Calculations on Li2CaNpBr8 (P-1) with r2SCAN+U yield a μ_Np of 2.98 μ_B.
Calculations on Y4SbTe2Se (P2/m) with r2SCAN+rVV10 yield a Fermi-level density of states g(E_F) in the presence of SOC of 0.43 per eV per atom.